Relaxed structures from a DFT study of interstitial H in amorphous In-Sn oxide (In:Sn = 1:1)

They can include metastable forms and reference structures, such as a clean host or a free molecule. Learned potentials proposed many of the starting structures, and made any amorphous part.

A periodic cell (HIn28O98Sn28, charge -1), relaxed in r2SCAN:
155
Lattice="12.5874 0 0 0 12.5874 0 0 0 12.5874" pbc="T T T"
O 7.716 7.191 0.039
H 0.073 2.606 0.136
O 7.958 4.309 0.182
O 5.766 9.263 0.2
O 1.742 7.623 0.287
In 9.387 5.901 0.415
O 3.114 10.293 0.627
O 10.878 7.466 0.695
O 9.445 9.738 0.738
O 12.238 10.069 0.693
In 8.297 12.528 0.74
O 6.606 1.346 0.805
O 2.202 4.303 0.846
O 10.455 12.153 0.799
O 9.591 1.931 0.925
O 0.282 0.52 1.019
O 4.056 6.84 1.307
In 7.688 8.886 1.286
In 6.292 3.521 1.363
Sn 5.049 10.732 1.426
In 2.241 -0.001 1.647
In 1.447 9.409 1.555
O 0.186 5.471 1.655
Sn 2.155 6.238 1.692
O 7.038 10.889 1.846
Sn 11.151 1.098 2.07
In 10.679 10.416 2.292
O 9.716 5.836 2.548
O 4.232 12.146 2.516
O 2.769 1.754 2.55
O 12.42 2.647 2.644
O 6.041 5.391 2.604
In 11.56 6.858 2.605
Sn 1.69 3.348 2.68
O 8.722 0.168 2.763
O 7.866 3.622 2.851
In 5.252 7.469 2.892
O 7.347 7.676 2.945
O 1.485 7.831 2.92
O 4.4 9.386 2.88
O 1.68 11.027 2.924
O 4.98 3.146 3.197
O 11.538 12.035 3.235
O 2.521 5.124 3.345
Sn 7.934 5.697 3.325
Sn 8.349 1.91 3.679
O 11.595 8.742 3.698
O 9.172 9.9 3.741
In 4.482 1.226 3.797
O 10.342 1.879 3.772
In 7.668 11.411 3.989
O 6.546 0.889 4.187
O 0.034 6.201 4.51
In 3.708 10.718 4.47
Sn 5.333 4.553 4.563
O 4.655 6.552 4.632
In 0.347 11.516 4.626
O 1.294 3.295 4.722
Sn 0.794 8.188 4.85
O 5.936 10.706 4.779
In 11.928 2.541 4.915
O 3.225 0.115 5.086
O 7.158 5.43 5.105
Sn 1.77 5.184 5.298
O 1.563 9.956 5.3
Sn 10.099 9.074 5.359
O 8.181 2.574 5.488
O 9.475 7.096 5.534
O 0.299 0.764 5.61
O 10.7 4.045 5.68
O 3.573 4.435 5.76
O 2.281 7.127 5.816
O 11.144 10.815 5.781
O 8.525 12.419 5.792
O 5.733 3.164 6.078
In 11.23 5.924 6.195
In 6.845 1.225 6.336
O 11.892 8.056 6.269
O 4.043 9.612 6.333
Sn 4.309 7.511 6.367
O 6.237 8.083 6.505
O 8.624 9.695 6.636
In 2.01 0.985 6.736
In 6.313 10.201 6.729
In 7.738 6.657 6.8
O 0.594 4.846 6.891
Sn 10.185 12.188 6.906
In 9.312 3.241 6.987
O 10.591 1.595 7.212
O 5.708 12.3 7.195
O 3.79 1.841 7.469
Sn 4.435 3.757 7.471
O 5.178 5.817 7.512
O 8.115 4.767 7.708
In 2.957 9.915 8.144
O 2.641 12.047 8.055
O 7.828 2.036 8.254
O 10.873 6.201 8.306
O 3.762 7.92 8.29
O 11.826 12.156 8.272
In 12.221 7.801 8.358
O 10.774 9.444 8.44
O 0.979 9.463 8.409
O 1.117 2.114 8.503
Sn 4.44 0.28 8.637
O 8.204 7.641 8.627
O 9.069 11.789 8.594
O 3.072 4.477 8.739
Sn 8.798 9.627 8.679
Sn 1.085 4.338 8.799
O 6.862 10.186 8.789
O 1.135 6.446 9.015
In 11.596 1.578 9.101
O 5.392 3.497 9.247
O 11.797 3.746 9.326
Sn 7.326 3.863 9.347
Sn 4.953 6.689 9.324
Sn 12.202 10.556 9.395
O 4.218 10.963 9.707
Sn 8.174 0.614 9.764
O 6.11 0.313 9.854
O 9.143 4.128 10.122
Sn 10.815 5.306 10.127
O 6.658 5.699 10.068
O 3.876 1.461 10.286
O 9.847 1.494 10.464
O 5.827 8.145 10.467
O 12.134 8.515 10.542
In 1.784 1.48 10.595
Sn 7.785 7.336 10.6
O 8.727 9.196 10.731
In 6.257 10.582 10.731
O 1.699 3.611 10.82
In 3.805 3.988 10.791
In 1.359 7.414 10.846
O 2.931 8.937 10.83
O 0.999 11.098 10.833
O 12.426 0.926 10.907
O 7.359 2.314 10.908
O 3.815 6.138 10.893
O 9.751 6.775 10.975
O 10.918 10.837 10.957
O 12.575 5.749 11.217
Sn 2.971 10.964 11.327
O 7.868 11.939 11.375
Sn 5.557 1.261 11.658
Sn 9.175 2.946 11.86
Sn 10.6 8.913 11.855
O 10.685 4.346 12.148
In 4.265 7.907 12.124
O 5.069 11.79 12.146
O 2.542 0.186 12.15
Sn 12.103 11.932 12.175
O 4.905 3.102 12.303
Sn 0.255 4.269 12.503

A periodic cell (HIn28O98Sn28, charge -1), relaxed in HSE06:
155
Lattice="12.5874 0 0 0 12.5874 0 0 0 12.5874" pbc="T T T"
O 7.796 7.227 0.034
H 12.568 2.593 0.055
O 7.955 4.306 0.177
O 1.651 7.61 0.348
In 9.396 5.904 0.417
O 6.497 1.304 0.657
O 10.823 7.51 0.741
O 9.412 9.78 0.72
O 12.2 10.064 0.729
O 2.976 10.345 0.74
In 8.248 12.49 0.684
O 10.464 12.179 0.765
O 9.575 1.92 0.877
O 2.094 4.253 0.906
O 5.634 8.701 0.903
O 0.331 0.484 0.999
O 3.929 6.661 1.345
In 6.266 3.587 1.357
In 7.751 8.833 1.406
Sn 4.993 10.534 1.523
In 1.382 9.4 1.628
In 2.299 12.519 1.6
O 0.093 5.481 1.662
Sn 2.042 6.207 1.733
O 6.995 10.837 1.797
Sn 11.16 1.1 2.015
In 10.648 10.457 2.267
O 2.792 1.71 2.507
O 4.275 12.11 2.458
O 12.447 2.61 2.63
O 6.048 5.397 2.578
O 9.694 5.822 2.551
In 11.515 6.871 2.642
O 8.646 0.181 2.694
Sn 1.718 3.284 2.719
O 7.834 3.608 2.83
In 5.215 7.473 2.8
O 7.353 7.639 3.033
O 1.394 7.81 2.955
O 4.23 9.351 3.048
O 1.63 11.065 2.97
O 4.966 3.164 3.198
O 11.498 12.061 3.218
Sn 7.916 5.694 3.324
O 2.44 5.091 3.369
Sn 8.343 1.913 3.647
In 4.512 1.198 3.716
O 10.327 1.898 3.695
O 11.568 8.732 3.74
O 9.169 9.909 3.718
In 7.669 11.423 3.957
O 6.549 0.92 4.173
In 3.637 10.747 4.501
Sn 5.331 4.569 4.562
O 0.024 6.192 4.553
O 4.689 6.56 4.608
In 0.304 11.525 4.619
O 1.292 3.26 4.755
O 5.95 10.747 4.758
In 11.913 2.526 4.862
Sn 0.788 8.177 4.891
O 3.263 0.159 5.057
O 7.168 5.413 5.1
Sn 1.76 5.169 5.316
Sn 10.116 9.077 5.335
O 1.509 9.961 5.334
O 8.202 2.55 5.462
O 0.291 0.774 5.592
O 9.511 7.104 5.552
O 10.749 4.021 5.715
O 3.577 4.455 5.76
O 2.3 7.118 5.81
O 11.124 10.831 5.769
O 8.527 12.415 5.778
O 5.756 3.214 6.092
In 11.242 5.916 6.228
In 6.84 1.238 6.309
Sn 4.324 7.517 6.343
O 11.911 8.052 6.304
O 4.053 9.621 6.296
O 6.247 8.085 6.503
O 8.668 9.684 6.617
In 2.018 1.06 6.673
In 6.33 10.205 6.671
In 7.766 6.685 6.768
O 0.618 4.873 6.924
Sn 10.175 12.184 6.91
In 9.319 3.218 6.959
O 10.57 1.57 7.249
O 5.73 12.331 7.217
O 3.796 1.884 7.448
Sn 4.448 3.798 7.47
O 5.142 5.867 7.543
O 8.171 4.79 7.667
O 2.631 12.099 7.942
In 2.938 9.987 8.044
O 7.825 2.06 8.239
O 10.918 6.208 8.327
O 3.829 8.02 8.276
O 11.813 12.142 8.289
In 12.255 7.809 8.384
O 1.129 2.129 8.514
O 1.019 9.464 8.475
O 10.822 9.457 8.457
Sn 4.402 0.305 8.595
O 8.22 7.655 8.619
Sn 8.849 9.614 8.646
O 9.056 11.792 8.579
O 3.057 4.457 8.723
O 6.901 10.152 8.692
Sn 1.083 4.333 8.821
In 11.642 1.571 9.098
O 1.143 6.449 9.084
O 5.433 3.557 9.233
Sn 7.357 3.95 9.296
Sn 5.026 6.838 9.321
O 11.809 3.748 9.352
Sn 12.238 10.569 9.422
O 4.145 11.01 9.618
Sn 8.208 0.654 9.726
O 6.083 0.324 9.869
O 6.698 5.793 10.018
O 9.144 4.176 10.124
Sn 10.839 5.317 10.137
O 3.909 1.556 10.239
O 9.855 1.544 10.438
In 6.262 10.671 10.531
In 1.823 1.488 10.648
Sn 7.844 7.383 10.611
O 5.889 8.238 10.582
O 12.134 8.515 10.573
In 3.786 4.082 10.729
O 8.794 9.213 10.69
O 7.379 2.381 10.835
O 1.722 3.608 10.84
O 3.901 6.178 10.841
O 12.479 0.873 10.883
In 1.339 7.436 10.908
O 1.05 11.052 10.891
O 9.786 6.785 10.976
O 3.008 8.869 10.963
O 10.957 10.835 10.97
O 12.576 5.725 11.249
O 7.888 11.97 11.301
Sn 3.053 10.876 11.374
Sn 5.598 1.528 11.495
Sn 9.18 2.972 11.844
Sn 10.601 8.928 11.873
O 2.721 0.175 12.103
O 5.057 11.123 12.116
O 4.941 3.282 12.243
O 10.662 4.363 12.16
In 4.292 7.78 12.209
Sn 12.138 11.905 12.181
Sn 0.209 4.257 12.546

A periodic cell (HIn28O98Sn28, charge -1), relaxed in r2SCAN:
155
Lattice="12.5874 0 0 0 12.5874 0 0 0 12.5874" pbc="T T T"
O 7.698 7.208 0.112
O 6.515 0.967 0.497
O 1.727 7.759 0.507
Sn 11.897 4.739 0.594
In 8.364 12.305 0.648
O 2.961 10.533 0.733
O 10.619 12.343 0.674
O 1.928 4.51 0.837
O 9.388 10.073 0.843
O 12.333 10.218 0.841
O 9.383 1.94 0.9
O 5.57 8.825 0.924
O 0.494 0.582 0.993
In 6.378 2.969 1.102
In 8.361 5.595 1.306
O 4.058 6.529 1.287
In 7.792 8.878 1.411
Sn 5.011 10.697 1.532
In 2.405 0.045 1.617
O 12.35 3.017 1.601
O 10.325 5.173 1.746
In 1.494 9.501 1.815
O 7.013 10.932 1.782
Sn 11.194 1.259 1.909
O 0.133 6.012 1.924
Sn 2.133 6.365 1.891
In 10.77 10.657 2.346
O 4.41 12.441 2.253
O 9.155 7.351 2.541
O 2.678 1.872 2.602
Sn 1.511 3.385 2.558
O 8.851 0.134 2.707
O 5.048 3.387 2.699
O 6.745 6.035 2.663
O 7.675 3.542 2.808
In 5.08 7.656 2.776
O 4.145 9.567 3.021
In 11.123 6.748 3.065
O 1.774 11.205 3.068
O 1.907 7.942 3.174
O 6.904 8.651 3.347
O 11.643 12.311 3.251
O 2.457 5.006 3.392
Sn 8.459 1.894 3.612
O 10.477 2.191 3.58
In 4.573 1.507 3.664
O 11.83 8.808 3.757
O 9.374 9.99 3.812
In 7.704 11.363 3.868
O 6.605 0.928 4.031
Sn 6.143 4.571 3.988
Sn 7.929 7.214 4.178
O 0.565 3.488 4.316
O 4.817 6.355 4.442
O 0.009 6.232 4.634
In 3.718 10.813 4.64
In 0.473 11.63 4.67
O 5.962 10.872 4.789
O 3.43 0.281 4.938
Sn 0.949 8.14 4.959
O 7.601 5.515 5.146
O 9.764 7.212 5.178
In 11.696 2.385 5.3
Sn 1.661 4.955 5.287
O 5.557 3.293 5.41
Sn 10.426 9.18 5.375
O 1.668 9.962 5.402
O 8.177 2.481 5.459
O 0.504 0.869 5.632
O 8.621 12.355 5.701
O 2.406 6.885 5.817
O 11.342 10.929 5.811
O 2.829 3.401 5.886
O 10.565 4.038 5.932
O 6.541 7.915 6.052
In 6.842 1.021 6.205
Sn 4.445 7.331 6.199
O 4.236 9.402 6.279
In 11.281 5.878 6.359
O 12.013 8.042 6.389
In 2.345 1.221 6.554
O 8.854 9.603 6.594
In 6.503 10.034 6.578
O 0.54 4.846 6.932
Sn 10.178 12.095 6.958
O 10.635 1.525 7.13
In 9.172 3.09 7.114
Sn 4.477 3.656 7.062
O 5.309 5.666 7.144
O 4.474 1.662 7.213
In 7.421 6.354 7.155
O 6.005 12.031 7.231
O 2.862 11.969 7.63
O 7.809 4.464 7.728
In 3.087 9.764 8.02
O 7.714 1.815 8.181
O 3.117 4.793 8.176
O 4.065 7.668 8.23
O 11.834 12.138 8.336
O 1.355 2.114 8.36
O 10.903 6.216 8.435
O 1.123 9.438 8.351
Sn 4.58 0.04 8.464
In 12.37 7.739 8.49
O 10.902 9.416 8.451
Sn 8.92 9.448 8.64
O 6.946 9.847 8.608
O 9.042 11.646 8.56
O 8.302 7.442 8.67
Sn 1.256 4.251 8.756
O 5.222 3.781 9.014
In 11.659 1.537 9.115
O 11.907 3.663 9.145
Sn 4.563 5.907 9.139
O 1.115 6.277 9.319
Sn 12.361 10.518 9.398
Sn 7.151 3.751 9.469
O 4.178 10.799 9.563
Sn 8.126 0.481 9.726
O 6.1 0.024 9.906
O 3.952 1.286 9.928
O 9.123 3.97 9.942
O 6.523 5.734 10
Sn 10.88 5.072 10.127
O 9.844 1.351 10.355
In 1.962 1.458 10.412
O 12.367 8.631 10.488
In 6.4 10.43 10.526
O 1.901 3.558 10.611
Sn 7.707 7.295 10.663
O 8.807 9.075 10.67
O 7.305 2.207 10.805
O 5.979 8.357 10.775
O 1.207 11.243 10.8
O 0.02 1.02 10.897
O 3.752 6.02 10.996
O 3.005 8.798 10.988
O 11.1 10.907 10.97
O 9.538 6.284 11.103
In 1.305 7.352 11.121
Sn 3.111 10.795 11.33
O 8.022 11.724 11.264
Sn 5.112 0.882 11.615
O 12.246 5.884 11.555
Sn 9.139 2.805 11.706
H 10.032 6.893 11.694
O 10.91 3.731 11.774
In 3.329 4.194 11.918
Sn 10.655 9.11 11.954
O 5.107 11.255 12.049
O 3.059 0.327 12.071
In 4.453 7.745 12.105
Sn 12.297 12.012 12.157
O 4.774 2.83 12.266
O 7.748 4.115 12.57

A periodic cell (HIn28O98Sn28, charge -1), relaxed in HSE06:
155
Lattice="12.5874 0 0 0 12.5874 0 0 0 12.5874" pbc="T T T"
O 7.745 4.096 0.001
O 7.698 7.226 0.087
O 6.522 0.974 0.465
O 1.63 7.753 0.529
Sn 11.862 4.737 0.608
In 8.353 12.292 0.643
O 2.97 10.518 0.746
O 10.621 12.352 0.668
O 9.345 10.111 0.843
O 9.397 1.932 0.883
O 1.977 4.523 0.853
O 5.573 8.831 0.942
O 12.325 10.244 0.87
O 0.488 0.589 0.976
In 6.369 2.958 1.102
In 8.36 5.615 1.256
O 4.028 6.604 1.308
In 7.777 8.886 1.407
Sn 4.998 10.7 1.536
In 2.394 0.06 1.619
O 12.363 3.026 1.597
O 10.305 5.185 1.751
In 1.479 9.513 1.814
O 6.988 10.932 1.8
Sn 11.203 1.267 1.886
Sn 2.114 6.379 1.894
O 0.127 5.958 1.953
O 4.407 12.46 2.212
In 10.747 10.691 2.324
O 9.17 7.362 2.497
O 2.664 1.881 2.607
Sn 1.52 3.407 2.557
O 8.824 0.125 2.698
O 5.057 3.366 2.714
O 6.77 6.004 2.655
O 7.655 3.504 2.817
In 5.077 7.675 2.799
O 4.171 9.593 3.049
In 11.13 6.754 3.07
O 1.76 11.221 3.05
O 1.884 7.955 3.167
O 11.641 12.323 3.232
O 2.443 5.026 3.394
O 6.926 8.612 3.358
Sn 8.456 1.878 3.596
O 10.475 2.172 3.56
In 4.578 1.48 3.653
O 11.829 8.784 3.773
O 9.394 10 3.801
In 7.712 11.342 3.872
Sn 6.14 4.561 3.99
O 6.605 0.918 4.052
Sn 7.969 7.165 4.118
O 0.576 3.491 4.313
O 4.838 6.372 4.445
O 0.015 6.231 4.648
In 0.461 11.63 4.649
In 3.722 10.809 4.669
O 5.989 10.856 4.814
O 3.443 0.269 4.934
Sn 0.942 8.138 4.959
O 7.586 5.534 5.145
O 9.787 7.2 5.119
In 11.704 2.375 5.267
Sn 1.659 4.963 5.287
O 8.206 2.44 5.445
O 5.571 3.316 5.432
Sn 10.428 9.174 5.362
O 1.645 9.963 5.369
O 0.515 0.866 5.613
O 8.649 12.317 5.711
O 2.412 6.891 5.799
O 11.335 10.927 5.804
O 2.829 3.435 5.891
O 10.605 4.024 5.942
O 6.476 7.922 6.119
In 6.911 0.962 6.201
Sn 4.44 7.331 6.215
O 4.202 9.406 6.297
In 11.303 5.868 6.37
O 12.01 8.032 6.393
In 2.339 1.216 6.555
O 8.861 9.555 6.582
In 6.482 10.022 6.599
O 0.568 4.877 6.949
Sn 10.205 12.093 6.971
O 10.652 1.516 7.121
In 9.186 3.08 7.081
Sn 4.469 3.656 7.061
O 5.293 5.657 7.145
O 4.38 1.68 7.248
In 7.394 6.359 7.153
O 5.974 12.05 7.228
O 2.869 11.969 7.632
O 7.884 4.491 7.726
In 3.077 9.781 8.031
O 7.738 1.813 8.16
O 3.13 4.762 8.226
O 4.055 7.646 8.239
O 1.339 2.12 8.367
O 10.932 6.207 8.441
O 1.122 9.45 8.354
O 11.833 12.13 8.353
Sn 4.567 0.057 8.47
In 12.378 7.741 8.491
O 10.9 9.427 8.451
O 9.042 11.657 8.546
Sn 8.924 9.452 8.621
O 6.96 9.881 8.607
O 8.293 7.46 8.65
Sn 1.257 4.258 8.771
O 5.272 3.781 8.982
In 11.666 1.538 9.115
Sn 4.575 5.893 9.138
O 11.92 3.666 9.176
Sn 7.185 3.767 9.441
O 1.115 6.277 9.355
Sn 12.354 10.508 9.411
O 4.152 10.805 9.578
Sn 8.126 0.495 9.717
O 6.092 0.041 9.905
O 3.94 1.267 9.95
O 9.13 3.985 9.962
O 6.546 5.751 9.959
Sn 10.881 5.074 10.136
O 9.841 1.364 10.335
In 1.958 1.467 10.407
O 12.359 8.624 10.463
In 6.403 10.451 10.519
O 1.91 3.552 10.617
Sn 7.711 7.316 10.635
O 8.798 9.089 10.64
O 7.328 2.229 10.771
O 5.997 8.385 10.784
O 1.198 11.195 10.834
O 0.036 0.978 10.874
O 3.843 5.988 11.016
O 3.006 8.781 11.046
O 11.107 10.898 10.981
O 9.535 6.303 11.077
In 1.266 7.37 11.144
Sn 3.106 10.782 11.348
O 8.011 11.747 11.253
Sn 5.09 0.861 11.627
O 12.224 5.87 11.575
Sn 9.133 2.799 11.699
H 10.027 6.908 11.664
O 10.888 3.737 11.788
In 3.334 4.185 11.915
Sn 10.615 9.114 11.957
O 5.103 11.252 12.049
O 3.049 0.303 12.072
In 4.486 7.743 12.105
Sn 12.299 11.997 12.162
O 4.758 2.807 12.278

A periodic cell (In28O98Sn28), relaxed in r2SCAN:
154
Lattice="12.5874 0 0 0 12.5874 0 0 0 12.5874" pbc="T T T"
O 7.748 4.088 0.039
O 7.724 7.09 0.061
O 6.485 1.018 0.449
O 1.858 7.749 0.499
In 8.366 12.503 0.55
Sn 11.99 4.714 0.602
O 9.532 1.847 0.701
O 9.912 9.225 0.682
O 3.078 10.551 0.664
O 10.576 12.087 0.699
O 1.97 4.498 0.824
O 0.001 10.202 0.785
O 5.68 8.817 0.863
O 0.47 0.527 0.952
In 6.32 3.006 1.1
O 4.135 6.507 1.244
In 7.937 8.78 1.34
In 8.411 5.531 1.365
Sn 5.156 10.692 1.438
In 2.448 0.017 1.55
O 12.403 2.962 1.568
O 7.252 10.868 1.572
O 10.399 5.121 1.754
In 1.702 9.482 1.796
Sn 11.206 1.124 1.879
O 0.199 6.03 1.911
Sn 2.209 6.347 1.883
In 10.955 10.431 2.166
O 4.485 12.38 2.238
O 2.721 1.837 2.529
Sn 1.553 3.358 2.535
O 8.833 0.237 2.611
O 9.177 7.248 2.584
O 5.05 3.398 2.729
O 6.761 6.025 2.677
In 5.154 7.648 2.715
O 7.699 3.561 2.774
O 4.202 9.558 2.905
In 11.161 6.69 3.044
O 1.882 11.213 3.064
O 1.979 7.926 3.18
O 11.65 12.168 3.183
O 6.98 8.662 3.261
O 2.496 4.987 3.38
O 10.518 2.136 3.523
In 4.591 1.488 3.624
Sn 8.486 1.929 3.607
O 9.445 9.999 3.629
O 11.859 8.789 3.693
In 7.811 11.383 3.767
O 6.621 0.977 3.987
Sn 6.165 4.568 4.011
Sn 7.925 7.224 4.194
O 0.589 3.508 4.276
O 4.835 6.382 4.411
In 3.757 10.859 4.487
O 0.014 6.251 4.628
O 6.035 10.895 4.631
In 0.494 11.626 4.622
O 3.468 0.299 4.923
Sn 0.965 8.149 4.931
In 11.713 2.43 5.242
O 7.604 5.525 5.168
O 9.739 7.276 5.219
Sn 1.66 4.974 5.266
Sn 10.446 9.218 5.267
O 8.149 2.591 5.403
O 1.675 9.969 5.399
O 0.512 0.886 5.548
O 5.574 3.307 5.458
O 8.666 12.474 5.563
O 10.567 4.098 5.825
O 2.408 6.897 5.803
O 11.358 10.943 5.787
O 2.818 3.427 5.871
O 6.566 7.958 5.995
In 6.833 1.098 6.141
Sn 4.446 7.371 6.138
O 4.256 9.457 6.17
In 11.271 5.922 6.351
O 12.023 8.107 6.356
In 2.321 1.253 6.512
O 8.885 9.733 6.476
In 6.457 10.098 6.467
O 0.525 4.866 6.908
Sn 10.185 12.177 6.854
O 10.656 1.599 7.049
In 9.189 3.148 7.031
Sn 4.444 3.686 7.069
O 5.301 5.716 7.123
In 7.408 6.401 7.15
O 5.942 12.095 7.101
O 4.367 1.704 7.231
O 2.808 12.005 7.61
O 7.942 4.556 7.773
In 3.055 9.835 7.886
O 7.712 1.875 8.075
O 3.088 4.819 8.18
O 4.04 7.744 8.153
O 11.83 12.225 8.241
Sn 4.56 0.063 8.416
O 1.25 2.154 8.35
O 10.914 6.299 8.401
O 1.116 9.461 8.405
In 12.386 7.786 8.457
Sn 8.88 9.539 8.497
O 6.922 9.944 8.497
O 9.049 11.728 8.463
O 8.309 7.539 8.616
O 10.88 9.413 8.577
Sn 1.199 4.309 8.757
O 5.233 3.84 8.991
In 11.689 1.653 9.058
Sn 4.524 5.987 9.086
O 11.837 3.814 9.19
O 1.133 6.352 9.286
Sn 12.374 10.652 9.302
Sn 7.154 3.887 9.464
O 4.183 10.815 9.483
Sn 8.134 0.59 9.628
O 6.109 0.09 9.829
O 3.904 1.285 9.896
O 6.496 5.844 9.924
O 9.823 1.594 10.156
O 8.999 4.415 10.188
Sn 10.88 5.321 10.208
In 1.911 1.452 10.403
In 6.47 10.477 10.464
O 1.866 3.558 10.587
Sn 7.797 7.304 10.628
O 12.337 8.573 10.58
O 8.697 9.267 10.575
O 7.342 2.302 10.725
O 6.068 8.404 10.743
O 1.231 11.231 10.736
O 12.555 0.934 10.849
O 11.107 10.876 10.886
O 3.734 6.058 10.953
O 9.887 6.968 11.003
O 3.058 8.794 10.954
In 1.387 7.347 11.125
O 8.079 11.86 11.185
Sn 3.148 10.789 11.258
Sn 10.539 8.926 11.408
Sn 5.097 0.914 11.551
Sn 9.158 2.924 11.648
O 12.402 5.879 11.592
O 10.893 3.88 11.766
In 3.318 4.213 11.85
O 3.059 0.331 12.041
O 5.17 11.296 11.969
In 4.535 7.748 12.061
Sn 12.316 11.892 12.143
O 4.765 2.858 12.217
